According to r²SCAN, a Ga atom (bonded to 4 O at 1.82 to 1.91 Å) in amorphous phase of InGaZnO4 (3 K/ps quench) (quenched, defect-free, sample ID 1) (remark: such values missed their lab check; a learned potential made the glass) has a quadrupole coupling C_Q of ⁷¹Ga of 22.6 MHz and a field-gradient asymmetry η of 0.60.